{"compound": "CsHBr2", "space_group": "I4/mcm", "system": "+0.75% shear strain between [110] and [001]", "method": "r2SCAN", "E(ε) − E(0) [meV/atom]": 0.029, "τ [GPa]": 0.037}
{"compound": "Ta2SnO6", "space_group": "C2/c", "system": "+2% uniaxial strain along [010], other dimensions held", "method": "PBEsol", "E(ε) − E(0) [meV/atom]": 3.221, "tension-positive uniaxial stress [GPa]": 3.967}
{"compound": "Ag4Al3", "space_group": "I4mm", "system": "+2.4% biaxial strain parallel to (001)", "method": "EAM (force field)", "E(ε) − E(0) [meV/atom]": 4.611, "mean in-plane stress (negative in compression) [GPa]": 1.653}
{"compound": "Hg3GeO4", "space_group": "P1", "system": "-0.75% biaxial strain in the (100) plane", "method": "rev-vdW-DF2", "E(ε) − E(0) [meV/atom]": 0.720, "mean in-plane stress (negative in compression) [GPa]": -0.668}
{"compound": "Al4N2PAs", "space_group": "R3m", "system": "+3.6% biaxial strain in the (11-20) plane", "method": "PET-OMat-S (machine-learned potential)", "E(ε) − E(0) [meV/atom]": 26.38, "mean in-plane stress (negative in compression) [GPa]": 6.801}
{"compound": "CaZrSeO6", "space_group": "P312", "system": "+1.6% biaxial strain in the (11-20) plane", "method": "r2SCAN", "E(ε) − E(0) [meV/atom]": 2.884, "mean in-plane stress (negative in compression) [GPa]": 2.490}
{"compound": "Co3Ge2S2", "space_group": "R-3m", "system": "[0001]–[1-100] shear strain: +6.75%", "method": "MACE-MPA-0 (machine-learned potential)", "E(ε) − E(0) [meV/atom]": 13.88, "τ [GPa]": 4.540}
{"compound": "Na2BePbP2", "space_group": "P3m1", "system": "-3% biaxial strain in (0001), no Poisson relaxation", "method": "r2SCAN", "E(ε) − E(0) [meV/atom]": 18.86, "mean in-plane stress (negative in compression) [GPa]": -4.935}
{"compound": "B8 BaO", "system": "-1.6% biaxial strain parallel to (11-20)", "method": "CHGNet 0.3.0+D3(BJ) (machine-learned potential)", "E(ε) − E(0) [meV/atom]": 3.391, "mean in-plane stress (negative in compression) [GPa]": -1.643}
{"compound": "MnGa2Al6", "space_group": "P-62m", "system": "uniaxially strained by -2% along [0001]", "method": "MACE-MPA-0 (machine-learned potential)", "E(ε) − E(0) [meV/atom]": 0.916, "tension-positive uniaxial stress [GPa]": -0.970}
{"compound": "MgCu2O3", "space_group": "Pmmn", "system": "uniaxially strained by +1% along [100]", "method": "r2SCAN", "E(ε) − E(0) [meV/atom]": 0.765, "tension-positive uniaxial stress [GPa]": 2.853}
{"compound": "Cd5Zn2Se3Te4", "space_group": "R3m", "system": "+3.38% shear strain between [1-100] and [11-20]", "method": "PBEsol", "E(ε) − E(0) [meV/atom]": 2.056, "τ [GPa]": 0.650}
{"compound": "V2Pt3", "space_group": "Immm", "system": "+3% biaxial strain parallel to (100)", "method": "MEAM (force field)", "E(ε) − E(0) [meV/atom]": 31.77, "mean in-plane stress (negative in compression) [GPa]": 10.63}
{"compound": "Sr2ZrPt3Sb4", "space_group": "P-4m2", "system": "+2.4% biaxial strain in the (001) plane, other dimensions held", "method": "LDA+SOC", "remark": "doubtful", "E(ε) − E(0) [meV/atom]": 16.23}
{"compound": "Ag2GeSSe2", "space_group": "Cmc21", "system": "+2.4% biaxial strain in (001), no Poisson relaxation", "method": "r2SCAN", "E(ε) − E(0) [meV/atom]": 8.888, "mean in-plane stress (negative in compression) [GPa]": 2.394}
{"compound": "wurtzite ZnTe", "space_group": "P63mc", "system": "-1.5% biaxial strain parallel to (11-20)", "method": "Stillinger-Weber (force field)", "E(ε) − E(0) [meV/atom]": 3.313, "mean in-plane stress (negative in compression) [GPa]": -1.278}